Simulation summary

Mn2FeIr2CoGa2 in P-4m2 / r2SCAN (remark: doubtful) / E_form: -0.3 eV per atom
C₁₀H₁₀Cl₂N₂Pd in C2/m / PBEsol+DMFT / maximum dynamically screened moment of a d shell in the paramagnetic state: 0.027 Bohr magnetons / maximum equal-time d-shell moment: 0.817 Bohr magnetons